Calculated properties

YCo3B2 in P6/mmm was studied in DFT-r2SCAN, where its shear elastic modulus equals 139 GPa and its modulus of elasticity equals 340 GPa.

Within DFT-r2SCAN, Au4YK in #191 is found to have a shear elastic modulus of 13 GPa and a modulus of elasticity of 36 GPa.

Y5Ir4Ge10 in P4/mbm was studied in DFT-r2SCAN, where its shear elastic modulus equals 59 GPa and its modulus of elasticity equals 153 GPa.

Bi11TlPd6 in #8 was studied in DFT-r2SCAN, where its shear elastic modulus equals 16 GPa and its modulus of elasticity equals 45 GPa.